Simulation summary

beta-Si₃N₄ (0001) (clean surface), surface N atom (bonded to 3 Si; 1.7 Å below the surface's top heavy atom; N-Si 1.73 Å; one of 3 alike) | PBEsol ΔSCF on r2SCAN+rVV10 geometries (remark: its lab check passed, but had no case like this; the surface is metastable, as it has a lower form) | nitrogen 1s ionisation energy referred to the vacuum level and calibrated against one measured line 402.35 eV